Crystal, Symmetry, Case, Theory, Remark, "Dislocation binding energy for a Fermi level 0.97 eV above the valence band maximum, positive if attractive [eV]", "Dislocation binding energy for a Fermi level 1.89 eV above the valence band maximum, positive if attractive [eV]"
SiC, "P6_3mc, hexagonal", "B_i at a pure-edge threading dislocation with b = 1/3⟨11-20⟩, 4H polytype, b = 1/3⟨11-20⟩, line direction [0001], slip plane (1-100), lowest-energy core found, defect spacing 10.1 Å along the line", HSE06 on r²SCAN geometries, the same calculation in r2SCAN missed its lab check in Si; may not be converged with the cell's size; a better reconstructed core would probably bind less, 8.14, 9.35